compound; case; theory; remark; result
hydrogenated amorphous silicon nitride (SiN:H) with 20% H (modelled as Si44N62H26); one CH4 molecule, at one cell's bottleneck, in a ring of 6 Si and 6 N atoms, centred 1.77 Å from the nearest atom of the undisturbed glass, closest contact H to H 1.62 Å; rev-vdW-DF2 on r2SCAN+rVV10 geometries; "not checked against measurements; the glass is a bond-switching model"; "barrier to permeation (highest point of the easiest path through the glass, relative to the free gas) 3.70 eV; barrier to diffusion (highest point of the easiest path through the glass, relative to the lowest site) 3.17 eV"
anatase TiO2 supercell of 16 formula units with 2 Ti replaced by B and 1 O vacancy; space group P-1, lowest-energy configuration sampled, fully relaxed at zero pressure, a ≤ b in the parent anatase frame; PBEsol; the same calculation in PBEsol on the r2SCAN+rVV10 structure missed its lab check; "optical permittivity along a 5.99; optical permittivity along b 5.67; optical permittivity along c 5.53"